Simulation summary

GGA-PBEsol predicts that CuNi3Sn2Bi in Cm, monoclinic ([001] axis strained uniaxially by -2%) has a longest Bi bond length in the first coordination shell of 2.840 Å and a mean transverse strain ε_trans of 0.775 %.
PBE+D3(BJ) gives Bi2Sb2As3Br3 in Cm (-3.6% uniaxial strain along [010]) a longest Bi bond length in the first coordination shell of 2.992 Å and a mean transverse strain ε_trans of 1.401 %.
GGA-PBEsol gives Ga6SbBi5 in Cm, monoclinic ([010] axis strained uniaxially by -3%) a longest Bi bond length in the first coordination shell of 2.744 Å and a mean transverse strain ε_trans of 0.835 %.
GGA-PBE gives BiSbTe3 in Cc, monoclinic (under an applied pressure of 0.5 GPa) a longest Bi bond length in the first coordination shell of 3.681 Å and a volumetric strain of -2.946 %.
PBE+D3(BJ) predicts that BiVS4 in P2/m, monoclinic ([010] axis strained uniaxially by +0.75%) has a longest Bi bond length in the first coordination shell of 2.723 Å and a mean transverse strain ε_trans of -0.144 %.
GGA-PBEsol gives Li3Al2Bi2 in C2/m, monoclinic (biaxially strained by +1% in the (010) plane) a longest Bi bond length in the first coordination shell of 2.998 Å and a strain component in the direction normal to (010) of -0.454 %.
rev-vdW-DF2 predicts that Bi2CoAlO6 in Pmm2, orthorhombic (remark: not the ground state) has a longest Bi bond length in the first coordination shell of 2.322 Å.
GGA-PBEsol gives alpha-BiNbO4 a longest Bi bond length in the first coordination shell of 2.313 Å.